DFT results

Compound & Symmetry & Functional & Result \\
\hline
SrZnO$_2$ & Pnma & r²SCAN & bulk modulus B$_0$ 104 GPa \\
RbVWCl6 & P3m1 & r2SCAN+U & ΔE$_f$ -1.52 eV per atom \\